DFT results

Compound, Symmetry, Method, Remark, "E_mix (ref. AlF3 and GaF3, both Pm-3m) [meV per atom]"
AlGa3F12, Im-3m, PET-MAD-S 1.6 (machine-learned potential), doubtful: the cell and its end members may not have kept one structure, 6.279
cubic Al3GaF12, Im-3m, PBEsol, -, 8.055
tetragonal AlGaF6, P4/mmm, PBE+D3(BJ), doubtful: it includes the strain energy of another functional's geometry, 11.95